Calculations on PdPtSe$_2$ in Pmna, #53 with DFT-r2SCAN yield a formation energy of -0.4 eV per atom.

With DFT-r2SCAN, we obtain for a H interstitial defect ($\mathrm{H_{i}}$) in HfWC$_2$ in I4$_1$/amd, #141 a binding energy of one added H atom of -1.17 eV, a volume that one added H atom takes up of 7.9 Å³ and a change of the cell's net moment with one H atom added of 0.00 μB.

With the study of adsorption in HSE06 (starting from r²SCAN's structures), we obtain for the YHfPd$_6$ (0001) surface in R$\bar{3}$m, #166 an adsorption energy of O by HSE06 of 0.71 eV.

Calculations on CaYSc$_2$Si$_2$S$_2$ in Pmmn, #59 with DFT-r2SCAN yield a formation energy of -1.6 eV per atom.

With DFT-r2SCAN, we obtain for Mo$_2$AlB$_2$ in Pmmn, #59 an energy above competing phases of 11 meV/atom and a states at Fermi level of 0.28 per eV per atom.

Experimentally, Dy(IO3)3 (phase not stated) has a density of 5.86 g/cm³ (calculated X-ray density). Calculations on Dy(IO$_3$)$_3$ in P2$_1$/c, #14 with DFT-r2SCAN yield a density of 5.78 g/cm³ and an energy above competing phases of -73 meV/atom.

With DFT-r2SCAN, we obtain for TlSrPb$_2$SnV$_3$O$_{12}$ in P$\bar{1}$, #2 a density of 5.79 g/cm³, an energy above competing phases of 17 meV/atom and a cohesive energy of 5.29 eV/atom.

Calculations on Sr$_3$LaO$_4$ in Pm$\bar{3}$m, #221 with r²SCAN+rVV10 yield a formation energy of -3.0 eV per atom.

Calculations on the NiPt$_2$Si$_3$ (230) surface in Pnma, #62 (spin polarisation off) with DFT-r2SCAN yield a surface energy of 1.5 J/m².

Calculations on a H interstitial defect ($\mathrm{H_{i}}$) in chalcopyrite LiInTe$_2$ with r²SCAN+rVV10, against HSE06's band edges yield a defect's donor level, below the conduction-band bottom of 1.00 eV, a defect's acceptor level, above the valence-band top of 1.31 eV, a defect's deepest level, from the nearer band edge of 1.00 eV and a formation energy of interstitial H⁺ at the valence-band top of 0.76 eV.

Calculations on ZrGe8Si3Se24 in C2 with r²SCAN+rVV10 yield a bulk modulus of 23 GPa.

With DFT-r2SCAN, we obtain for a neutral Pt vacancy ($\mathrm{V_{Pt}}$) in Co$_2$Pt$_3$ in I4/mmm, #139 a change of the net moment by a vacancy of -0.11 μB.